Simulation summary

According to WC, the (11-20) surface of BaPdZnAl [R3m] (10.9 Å film) has a DOS within ~0.2 eV of EF of 0.696 states/eV per atom.
At the DFT (PBEsol) level, a (0001) thin film of TaAlSi (approximately 11 Å thick) shows a DOS within ~0.2 eV of EF of 0.508 states/eV per atom.
At the HSE06 hybrid DFT level, the (110) surface of Ru3Pt5 [P4/mmm] (9.6 Å film) (remark: doubtful) shows a DOS within ~0.2 eV of EF of 0.930 states/eV per atom.
At the DFT-LDA level, the (010) surface of Pt4Pd3 [Immm] (9.8 Å film) shows a DOS within ~0.2 eV of EF of 1.937 states/eV per atom.
According to r2SCAN+SOC, TiTaIr2 [No. 123] has a DOS within ~0.2 eV of EF of 0.468 states/eV per atom and a mean Fermi velocity ⟨vF⟩ of 4.484 10⁵ m/s.
According to r2SCAN meta-GGA, the (101) surface of Ca4Mg [No. 87] (11.1-Å-thick slab) has a DOS within ~0.2 eV of EF of 1.123 states/eV per atom.
According to optB88-vdW, the (100) surface of Sc2AgGa2 [No. 127] (13.4-Å-thick slab) has a DOS within ~0.2 eV of EF of 0.897 states/eV per atom.
According to HSE03, the (11-20) surface of Ti2PtAgAl2 [No. 187] (8.8-Å-thick slab) has a DOS within ~0.2 eV of EF of 0.789 states/eV per atom.
At the HSE06 hybrid DFT level, the (11-20) surface of SrGaSi [No. 187] (10.4-Å-thick slab) shows a DOS within ~0.2 eV of EF of 0.323 states/eV per atom.
At the v2-sregTM level, the (11-20) surface of PdNiCu2 [No. 166] (7.8-Å-thick slab) shows a DOS within ~0.2 eV of EF of 0.840 states/eV per atom, a spin polarisation in the vicinity of the Fermi level of -42.52 % and a maximum local spin moment of 0.592 μ_B.
According to r2SCAN meta-GGA, the (0001) surface of Li2ZnSi [No. 194] (8.1-Å-thick slab) has a DOS within ~0.2 eV of EF of 0.097 states/eV per atom.
At the r2SCAN+rVV10 level, TaWCr2 [No. 225] shows a DOS within ~0.2 eV of EF of 0.566 states/eV per atom and a mean Fermi velocity ⟨vF⟩ of 5.312 10⁵ m/s.
According to DFT (PBEsol), Sr2PtAl [No. 160] has a DOS within ~0.2 eV of EF of 0.827 states/eV per atom and a mean Fermi velocity ⟨vF⟩ of 4.082 10⁵ m/s.
At the HISS level, the (101) surface of Ti2Ge [No. 140] (11.7-Å-thick slab) shows a DOS within ~0.2 eV of EF of 0.343 states/eV per atom.
According to HSE06 hybrid DFT, the (110) surface of Ti2TaNbC4 [No. 99] (11.0-Å-thick slab) has a DOS within ~0.2 eV of EF of 0.227 states/eV per atom.
According to HSE06 hybrid DFT, the (110) surface of TiPdCuIn [F-43m] (8.9 Å film) has a DOS within ~0.2 eV of EF of 0.439 states/eV per atom.
At the HSE06 hybrid DFT level, the (100) surface of Ba6Mg2In [No. 69] (9.1-Å-thick slab) shows a DOS within ~0.2 eV of EF of 0.830 states/eV per atom.
According to DFT-LDA, the (001) surface of YZn3 [No. 62] (5.0-Å-thick slab) has a DOS within ~0.2 eV of EF of 0.953 states/eV per atom.
According to BEEF-vdW, TiMo3 [Immm] has a DOS within ~0.2 eV of EF of 0.664 states/eV per atom and a mean Fermi velocity ⟨vF⟩ of 5.006 10⁵ m/s.
According to MS-PBEl, the (110) surface of VMn2Co [No. 225] (8.0-Å-thick slab) (remark: doubtful) has a DOS within ~0.2 eV of EF of 0.483 states/eV per atom, a spin polarisation in the vicinity of the Fermi level of -5.84 % and a maximum local spin moment of 3.406 μ_B.
At the HSE06 hybrid DFT level, a (001) thin film of Ti2Rh3 (t ≈ 8 Å, outermost Rh atoms replaced with Ir) shows a DOS within ~0.2 eV of EF of 0.862 states/eV per atom.
At the HSE06 hybrid DFT level, the (10-10) surface of MgZn2-type TiZn2 (8.6-Å-thick slab) shows a DOS within ~0.2 eV of EF of 0.353 states/eV per atom, a spin polarisation in the vicinity of the Fermi level of 9.85 % and a maximum local spin moment of 1.233 μ_B.
At the HISS level, the (110) surface of NiCuAl2 [No. 225] (6.2-Å-thick slab) shows a DOS within ~0.2 eV of EF of 0.273 states/eV per atom.
According to r2SCAN meta-GGA, the (11-20) surface of HfZr2NbN4 [No. 166] (6.4-Å-thick slab) has a DOS within ~0.2 eV of EF of 0.474 states/eV per atom.
According to HSE06 hybrid DFT, the (110) surface of MgScRhPd [No. 216] (6.7-Å-thick slab) has a DOS within ~0.2 eV of EF of 0.370 states/eV per atom.
According to DFT (PBEsol), a (100) thin film of CaMgSb2 (~9 Å thick ({100} of the parent tetragonal lattice), outermost Mg replaced by Li) has a DOS within ~0.2 eV of EF of 0.457 states/eV per atom.
At the DFT (PBEsol) level, the (100) surface of Zr4N3 [No. 139] (9.1-Å-thick slab) shows a DOS within ~0.2 eV of EF of 0.560 states/eV per atom.
At the HSE06 hybrid DFT level, the (010) surface of Hf5C4N [No. 71] (6.9-Å-thick slab) shows a DOS within ~0.2 eV of EF of 0.136 states/eV per atom.
According to DFT (PBEsol), ScMnGe [No. 189] has a DOS within ~0.2 eV of EF of 0.525 states/eV per atom, a spin polarisation in the vicinity of the Fermi level of -22.55 % and a maximum local spin moment of 2.271 μ_B.
According to r2SCAN meta-GGA, the (11-20) surface of BaZrP2 [No. 166] (9.8-Å-thick slab) has a DOS within ~0.2 eV of EF of 0.189 states/eV per atom.
At the TM level, a (010) thin film of Pt2B (approximately 8 Å thick) (remark: doubtful) shows a DOS within ~0.2 eV of EF of 0.329 states/eV per atom.
According to DFT-LDA, the (100) surface of SrCaAg [No. 107] (3.8-Å-thick slab) (remark: doubtful: the cells may differ in a second way, such as a distortion that only some of them made, so their differences needn't come from the stated change) has a DOS within ~0.2 eV of EF of 0.407 states/eV per atom.